DFT results

Q: What does HISS give for C₈H₉NOS (P1̄) (at 3 GPa)?
A: The calculated band gap Eg is 4.81 eV.

Task: estimate the PBEsol+DMFT result for Hf₂Ir₂Co₂GaAl (P4̄m2).
Answer: calculated band gap Eg 0.00 eV

Task: estimate the HSE06 result for Heusler MnCo2Si (Fm-3m) (+2.4% biaxial strain in the (001) plane).
Answer: calculated band gap Eg 0.00 eV
Measurements on unstrained MnCo2Si (full-Heusler, Fm-3m) find a band gap of 0 eV (metallic, no gap).

Task: estimate the PBEsol+DMFT result for MoVPt₂S₈ (P2) (on the lattice of MoVPt2Se8).
Answer: calculated band gap Eg 0.00 eV

Task: estimate the r²SCAN result for TiCo₃B₂ (P6/mmm).
Answer: calculated band gap Eg 0.00 eV

Task: estimate the HSE06+D3(BJ) result for C₆H₅ClN₂O₂ (Pc) (at 0.5 GPa).
Answer: calculated band gap Eg 2.16 eV

Task: estimate the LDA result for C2Cl4N3P (Cmcm) (at 1 GPa).
Answer: calculated band gap Eg 3.32 eV

Task: estimate the HSE03 result for Mn₄Pd₅ (I4/mmm) (remark: not the ground state).
Answer: calculated band gap Eg 0.00 eV